First-principles data

Calculations on interstitial N at the (101) twin boundary in NiSi with the MnP structure (most stable interstitial site that displaces no host atom, one solute atom per 1.01 nm²) with r2SCAN meta-GGA (remark: not checked against measurements) yield a segregation energy from an interstitial site in bulk NiSi (negative if bound) of -1.10 eV.